Crystal  Symmetry  Theory  Calculated density [g/cc]  Mean nearest-neighbour (NN) spacing [Å]  Lattice constant a [Å]  b [Å]  Lattice parameter c [Å]  Angle between the a and c axes of the conventional cell [°]
AlAsB<sub>2</sub>InSb<sub>3</sub>  Cm  r²SCAN+rVV10  5.427  2.337  28.05  3.954  6.869  104.2